First-principles data

When an In atom (neighbours O at 2.12, 2.16, 2.19, 2.20, 2.30 and 2.60 Å; nearest metal In at 3.33 Å; 6.97 Å from the defect) at an O vacancy (charge +1; the missing O was bonded to 2 In and 2 Zn; nearest metals In at 2.0 Å, Zn at 2.2 Å, Zn at 2.6 Å, In at 3.2 Å and In at 3.5 Å) in amorphous phase of In-Ga-Zn-O with 4:2:3 cation stoichiometry is calculated with HSE06 on r2SCAN geometries (remark: a learned potential made the glass; it may ionize in a larger cell; this form is never the stable one in HSE06), the spin-up minus spin-down s-electron count in the atomic PAW sphere is 0.007 electrons, the p component of the local spin magnetization in the PAW sphere is 0.001 electrons and the d spin density integrated over the atom's PAW sphere is 0.000 electrons.
When an O atom (neighbours Zn at 1.98 Å (which has 4 O), Zn at 2.03 Å (4 O), In at 2.11 Å (3 O), In at 2.34 Å (5 O); 3.35 Å from the defect) at an O vacancy holding one H (charge 0; as H on metal; the missing O was bonded to 1 In and 2 Zn; nearest metals In at 1.7 Å, Zn at 2.2 Å, Zn at 2.5 Å, Zn at 2.6 Å and Zn at 3.1 Å) in indium zinc oxide (amorphous, 1 In per 5 Zn) is calculated with r2SCAN meta-GGA (remark: a learned potential made the glass; this form is never the stable one in HSE06), the spin-up minus spin-down s-electron count in the atomic PAW sphere is 0.002 electrons and the p component of the local spin magnetization in the PAW sphere is 0.051 electrons.
When an O atom (neighbours Ga at 1.90 Å (which has 3 O), Ga at 1.91 Å (4 O), Ga at 1.93 Å (4 O); 2.35 Å from the defect) at an O vacancy (charge +1; the missing O was bonded to 1 In, 1 Ga and 1 Zn; nearest metals Ga at 1.7 Å, Zn at 1.9 Å, In at 2.3 Å, Ga at 2.8 Å and Ga at 3.3 Å) in a-InGaZnO4 at a low density of 5.53 g/cm³ is calculated with LAK on r2SCAN geometries (remark: a learned potential made the glass; this form is never the stable one in HSE06), the spin-up minus spin-down s-electron count in the atomic PAW sphere is 0.006 electrons and the p component of the local spin magnetization in the PAW sphere is 0.063 electrons.
We ran LAK on r2SCAN geometries on a Zn atom (neighbours O at 1.99, 1.99, 2.00 and 2.05 Å; H at 1.96 Å; nearest metal Ga at 2.77 Å; 1.96 Å from the defect) at an O vacancy holding two H (charge +1; as two H on metals; the missing O was bonded to 4 Zn; nearest metals Zn at 1.8 Å, Zn at 1.9 Å, Zn at 1.9 Å, Zn at 2.1 Å and Ga at 3.5 Å) in amorphous phase of In-Ga-Zn-O with 5:1:6 cation stoichiometry (remark: a learned potential made the glass; the structure isn't a minimum in HSE06; this form is never the stable one in HSE06) and found that its spin-up minus spin-down s-electron count in the atomic PAW sphere is -0.002 electrons, its p component of the local spin magnetization in the PAW sphere is 0.001 electrons and its d spin density integrated over the atom's PAW sphere is 0.024 electrons.
We ran LAK on r2SCAN geometries on an O atom (neighbours Ga at 1.82 Å (which has 3 O), Ga at 1.87 Å (5 O), Ga at 1.93 Å (5 O); 6.1 Å from the defect) at an O vacancy holding one H (charge 0; as H on metal; the missing O was bonded to 3 Ga; nearest metals Ga at 1.8 Å, Ga at 1.8 Å, Ga at 1.9 Å, Ga at 3.1 Å and Ga at 3.7 Å) in Ga2O3 in the amorphous phase (remark: a learned potential made the glass; this form is never the stable one in HSE06) and found that its spin-up minus spin-down s-electron count in the atomic PAW sphere is 0.007 electrons and its p component of the local spin magnetization in the PAW sphere is 0.055 electrons.
When a Zn atom (neighbours O at 1.90, 1.98, 1.99 and 2.09 Å; nearest metal Zn at 2.66 Å; 2.4 Å from the defect) at interstitial H (charge 0; as H on metal; nearest metals Zn at 1.7 Å, Zn at 1.8 Å, Zn at 2.4 Å, Zn at 2.7 Å and Zn at 3.4 Å) in gallium zinc oxide (amorphous, 1 Ga per 5 Zn) is calculated with r2SCAN meta-GGA (remark: a learned potential made the glass; the structure isn't a minimum in HSE06; this form is never the stable one in HSE06), the spin-up minus spin-down s-electron count in the atomic PAW sphere is -0.003 electrons, the p component of the local spin magnetization in the PAW sphere is -0.004 electrons and the d spin density integrated over the atom's PAW sphere is 0.000 electrons.
When an In atom (neighbours O at 2.03, 2.12, 2.20, 2.22 and 2.25 Å; nearest metal Zn at 3.14 Å; 2.03 Å from the defect) at an O vacancy holding one H (charge 0; as H on metal; the missing O was bonded to 2 In, 1 Ga and 1 Zn; nearest metals In at 2.0 Å, In at 2.0 Å, In at 2.6 Å, In at 3.3 Å and Ga at 3.5 Å) in amorphous phase of In-Ga-Zn-O with 5:1:3 cation stoichiometry is calculated with r2SCAN meta-GGA (remark: a learned potential made the glass; the structure isn't a minimum in HSE06; it may ionize in a larger cell; this form is never the stable one in HSE06), the spin-up minus spin-down s-electron count in the atomic PAW sphere is 0.031 electrons, the p component of the local spin magnetization in the PAW sphere is 0.025 electrons and the d spin density integrated over the atom's PAW sphere is 0.009 electrons.
When an H atom (neighbours Ga at 2.07 Å (which has 5 O), Ga at 2.07 Å (4 O); nearest O at 2.23 and 2.26 Å) with the most spin in its sphere at interstitial H (charge 0; as H on metal; nearest metals Ga at 2.1 Å, Ga at 2.1 Å, Ga at 2.6 Å, Ga at 3.0 Å and Ga at 3.1 Å) in amorphous In-Ga oxide (In:Ga = 1:5) is calculated with LAK on r2SCAN geometries (remark: a learned potential made the glass; this form is never the stable one in HSE06), the spin-up minus spin-down s-electron count in the atomic PAW sphere is 0.315 electrons.
We ran LAK on r2SCAN geometries on a Ga atom (neighbours O at 1.82, 1.84, 1.86 and 1.90 Å; nearest metal Zn at 2.82 Å; 3.23 Å from the defect) at an O vacancy (charge +1; the missing O was bonded to 2 Ga and 1 Zn; nearest metals Zn at 1.6 Å, Ga at 1.7 Å, Ga at 2.7 Å, Ga at 3.2 Å and Ga at 3.5 Å) in gallium zinc oxide (amorphous, 2 Ga per 1 Zn) (remark: a learned potential made the glass; this form is never the stable one in HSE06) and found that its spin-up minus spin-down s-electron count in the atomic PAW sphere is -0.002 electrons, its p component of the local spin magnetization in the PAW sphere is -0.002 electrons and its d spin density integrated over the atom's PAW sphere is 0.000 electrons.
When an In atom (neighbours O at 2.04, 2.06, 2.07 and 2.08 Å; nearest metal Ga at 2.93 Å; 2.25 Å from the defect) at an O vacancy (charge +1; the missing O was bonded to 3 In; nearest metals In at 2.0 Å, In at 2.2 Å, In at 2.3 Å, In at 3.1 Å and In at 3.6 Å) in amorphous phase of In-Ga-Zn-O with 10:1:1 cation stoichiometry is calculated with LAK on r2SCAN geometries (remark: a learned potential made the glass; it may ionize in a larger cell; this form is never the stable one in HSE06), the spin-up minus spin-down s-electron count in the atomic PAW sphere is 0.010 electrons, the p component of the local spin magnetization in the PAW sphere is 0.013 electrons and the d spin density integrated over the atom's PAW sphere is 0.007 electrons.
When an O atom (neighbours Zn at 1.89 Å (which has 4 O), Ga at 2.03 Å (5 O), Ga at 2.29 Å (5 O); H at 0.995 Å; 1.0 Å from the defect) at interstitial H (charge 0; as a hydroxyl; nearest metals Ga at 2.1 Å, Ga at 2.4 Å, Zn at 2.4 Å, Ga at 2.6 Å and Ga at 3.3 Å) in amorphous In-Ga-Zn oxide (In:Ga:Zn = 1:4:1) is calculated with LAK on r2SCAN geometries (remark: a learned potential made the glass; it may ionize in a larger cell; this form is never the stable one in HSE06), the spin-up minus spin-down s-electron count in the atomic PAW sphere is 0.008 electrons and the p component of the local spin magnetization in the PAW sphere is 0.066 electrons.
We ran r2SCAN meta-GGA on an In atom (neighbours O at 2.07, 2.09, 2.11, 2.18 and 2.25 Å; nearest metal Ga at 3.08 Å; 4.05 Å from the defect) at an O vacancy (charge +1; the missing O was bonded to 1 In and 3 Ga; nearest metals In at 2.0 Å, Ga at 2.1 Å, Ga at 2.2 Å, Ga at 2.4 Å and Ga at 3.1 Å) in indium gallium oxide (amorphous, 1 In per 2 Ga) (remark: a learned potential made the glass; this form is never the stable one in HSE06) and found that its spin-up minus spin-down s-electron count in the atomic PAW sphere is 0.002 electrons, its p component of the local spin magnetization in the PAW sphere is 0.000 electrons and its d spin density integrated over the atom's PAW sphere is 0.000 electrons.